TiNbN2 (P4/mmm) (-0.75% biaxial strain in the (001) plane) was studied in DFT (PBE), where its density of electronic states g(E) within roughly 0.2 eV on either side of the Fermi level equals 0.471 states/eV per atom, its mean Fermi speed equals 7.684 10⁵ m/s, its elastic strain energy equals 2.755 meV atom⁻¹ and its mean in-plane stress (negative in compression) equals -5.106 GPa.

Mn2SWO7 (P21) was studied in PBE+U, where its net magnetic moment μ equals 0.00 Bohr magnetons per atom.

RhCo4 (R-3m) was studied in DFT (PBEsol), where its net magnetic moment μ equals 1.49 Bohr magnetons per atom.

Within DFT-LDA, hexagonal close-packed Ru (under biaxial strain of -1% in the (0001) plane) (remark: without LO-TO splitting) is found to have a highest Γ-point phonon frequency of 275 cm-1.

Within HSE06 hybrid DFT, Si3Ge2C3 (Cmm2) (under biaxial strain of -1.5% in the (001) plane) is found to have a calculated electronic band gap of 0.21 eV.

Within GFN1-xTB (tight binding), ordered Si0.5Ge0.5 (P3m1) (+1% uniaxial strain parallel to [0001]) is found to have an elastic strain energy of 0.881 meV atom⁻¹ and a σ_uniaxial (tensile > 0) of 1.219 GPa.

HgZnSSe (P3m1) was studied in HSE06 hybrid DFT, where its calculated smallest direct gap equals 0.851 eV.

Within r2SCAN meta-GGA, ZnSnO2 (Imma) (at p = 4 GPa) is found to have an atomic volume of 15.3 Å3/atom.

AuPS4 (I-4) was studied in HSE03 (remark: doubtful: the step to a band edge, which was taken from another method's bands, may not hold here), where its calculated smallest direct gap equals 1.228 eV.

Within DFT (PBE), TiGeSi (F222) is found to have a density of electronic states g(E) within roughly 0.2 eV on either side of the Fermi level of 0.365 states/eV per atom.

NbS2Cl2 (C2/m) (-1.2% uniaxial strain parallel to [001]) was studied in DFT (PBE) (remark: doubtful), where its reciprocal of the direction-averaged inverse hole effective mass equals 2.203 m₀.

Within r2SCAN meta-GGA, HgFeAl4Se8 (F-43m) is found to have a largest single-site spin moment (m_max) of 3.422 μ_B.